Formula; Space group; Theory; Rigidity modulus [GPa]; Elastic modulus [GPa]
Lu7NbSn16; #2; DFT-r2SCAN; 41; 103
Rb2BeGeTe2Se2; #15; r2SCAN+rVV10; 7; 18
Zr5Al13Ge2; #82; DFT-r2SCAN; 84; 201
RhPO4 (rhodium orthophosphate); #62; DFT-r2SCAN; 69; 171
LiCo4P12; #204; DFT-r2SCAN; 117; 280
Li2ZrO3 (lithium zirconium oxide); #15; DFT-r2SCAN; 52; 133
LiCdInI3Br; #62; DFT-r2SCAN; 6; 15
Pb(CO3)2; #205; DFT-r2SCAN; 18; 50